Simulation summary

r²SCAN+rVV10 run on clean Ru(0001) surface, tetrakis(dimethylamido)hafnium adsorbed on a full inhibitor layer of butylamine (bound by BuNH2 → C4H10N* + ½ H2; 2.5 per nm²), less one molecule per cell,, 1.57 nm² cell finished: shortest distance from the molecule's Hf to the surface's Ru = 2.98 Å, shortest distance from the molecule's N to the surface's Ru = 2.18 Å, Hf height of the precursor above the pristine layer's top heavy atom = -1.6 Å, total Bader charge of the adsorbed molecule = -0.04 e